First-principles data

Within DFT-r2SCAN, the Ni-S complex formed by replacing two Cu atoms with one Ni and one S in cubic Cu [Fm-3m, #225] (108-site supercell, 4.40 Å apart, on lattice sites 4.37 Å apart, sharing 2 host neighbours) is found to have a change in the relaxation volume on pairing of -0.2 Å³, a largest displacement of a host atom of 0.04 Å, a Bader charge of Ni of -0.06 e, a shortest Ni-Cu distance of 2.50 Å, a displacement of Ni off the lattice site of 0.01 Å and a Bader charge of S of -0.75 e.